crystal; symmetry; system; theory; remark; result
monoclinic MnAg₂F₆; C2/m, monoclinic; -; HSE; doubtful; hole effective mass mh* harmonically averaged over directions 5.959 m0
trigonal diiron silicide; P3̄m1, trigonal; spin polarization neglected; HSEsol; doubtful; computed band gap 1.24 eV
W2MoSe2Te4; P3m1; -; rVV10; -; volume 25.4 Å^3/atom
rhombohedral InHf₂N; R3m, rhombohedral; -; GGA-PBEsol; -; "density of states N(E) averaged over approximately EF ± 0.2 eV 0.375 states/eV per atom; ⟨vF⟩ 4.612 10⁵ m/s"